DFT results

HSE06 gives Rb2LiSb in Cmcm a highest Γ-point phonon frequency of the simulation cell of 438.6 1/cm.
PBEsol+D3(BJ)-ATM predicts that CsTaF3 (cesium tantalum fluoride) in Pm-3m (same cell size and shape as CsVF3) (remark: doubtful: the cells may be in different spin or electronic states, so their differences needn't come from the stated change) has a highest Γ-point phonon frequency of the simulation cell of 525.0 1/cm.
r²SCAN gives Al3As2GaGeSe in Cm a highest Γ-point phonon frequency of the simulation cell of 383.6 1/cm and a ΔE_mix vs. I-42m Ga4GeAs2Se and I-42m Al4GeAs2Se of 0.295 meV atom⁻¹.
HSE06 predicts that Br2I2InKRb2 in P2/m has a highest Γ-point phonon frequency of the simulation cell of 121.1 1/cm and a ΔE_mix vs. P2/m Rb2KInBr4 and P2/m Rb2KInI4 of 12.83 meV atom⁻¹.
GFN1-xTB (tight binding) predicts that AlAsGa2InP3 in Pm has a highest Γ-point phonon frequency of the simulation cell of 384.2 1/cm and a ΔE_mix vs. Amm2 InGa3P3As and Amm2 InAl3P3As of -28.41 meV atom⁻¹.
r²SCAN gives In5GaAl2O12 in P1 a highest Γ-point phonon frequency of the simulation cell of 714.3 1/cm and a ΔE_mix vs. R-3 In3AlO6 and R-3 Ga3AlO6 of 15.29 meV atom⁻¹.
PBEsol predicts that InSe (indium monoselenide) in Pnnm (remark: doubtful: it relaxed to a cell whose proportions differ from the given one's by over 8%) has a highest Γ-point phonon frequency of the simulation cell of 223.2 1/cm.
HSE06+D3 predicts that As3I4PTe4 in P3m1 has a highest Γ-point phonon frequency of the simulation cell of 270.7 1/cm and a ΔE_mix vs. P3m1 TeAsI and P3m1 TePI of -2.140 meV atom⁻¹.
rVV10 predicts that Br6HOs in C2/m (external pressure of 8 GPa) has a highest Γ-point phonon frequency of the simulation cell of 1025 1/cm and a maximum site-projected spin moment of 0.993 μ_B.
r²SCAN predicts that Au2HgSe4Si in I-42m has a highest Γ-point phonon frequency of the simulation cell of 377.9 1/cm.
EAM (force field) predicts that TiNi2 in Fd-3m has a highest Γ-point phonon frequency of the simulation cell of 404.4 1/cm.
N12 gives As2In5O2PS in Pmm2 a highest Γ-point phonon frequency of the simulation cell of 504.8 1/cm.
SevenNet-l3i5 (machine-learned potential) gives Nb2Au in P-1 (remark: doubtful: it relaxed to a cell whose proportions differ from the given one's by over 8%) a highest Γ-point phonon frequency of the simulation cell of 209.0 1/cm.
PET-OMat-S (machine-learned potential) predicts that Zr4PtAu intermetallic in P4/mmm has a highest Γ-point phonon frequency of the simulation cell of 217.3 1/cm.
r²SCAN predicts that K6OTe2 in Fm-3m has a highest Γ-point phonon frequency of the simulation cell of 337.3 1/cm.
GFN1-xTB (tight binding) gives GeSi2Sn in Fmm2 a highest Γ-point phonon frequency of the simulation cell of 468.3 1/cm.
PBEsol predicts that SrTlGaP2 (strontium thallium gallium phosphide) in C2/m (remark: doubtful: it relaxed to a cell whose proportions differ from the given one's by over 8%) has a highest Γ-point phonon frequency of the simulation cell of 309.1 1/cm and a ΔE_mix vs. R-3m SrGa2P2 and R-3m SrTl2P2 of -3.284 meV atom⁻¹.
r²SCAN+D3(BJ) predicts that ClHSeZr in R3m has a highest Γ-point phonon frequency of the simulation cell of 1316 1/cm.
r²SCAN+D3(BJ) predicts that GeSSe in P21/c has a highest Γ-point phonon frequency of the simulation cell of 423.1 1/cm.
PET-OMat-S (machine-learned potential) gives Sc2ZrPd2Pt intermetallic in Immm a highest Γ-point phonon frequency of the simulation cell of 217.7 1/cm.
HSE06 gives HfTi5In2 intermetallic in Cmmm a highest Γ-point phonon frequency of the simulation cell of 267.7 1/cm and a ΔE_mix vs. I4/mmm Ti3In and I4/mmm Hf3In of 32.44 meV atom⁻¹.
rVV10 predicts that Sb8Te11S in Pm has a highest Γ-point phonon frequency of the simulation cell of 246.8 1/cm and a ΔE_mix vs. Pnma Sb2S3 and Pnma Sb2Te3 of 7.067 meV atom⁻¹.
HISS predicts that kesterite AgCuS4SnZn has a highest Γ-point phonon frequency of the simulation cell of 358.0 1/cm and a ΔE_mix vs. I-4 Cu2ZnSnS4 and I-4 Ag2ZnSnS4 of 13.07 meV atom⁻¹.
r²SCAN+D3(BJ) predicts that Y2S3 (yttrium sulfide) in P-3m1 has a highest Γ-point phonon frequency of the simulation cell of 313.1 1/cm.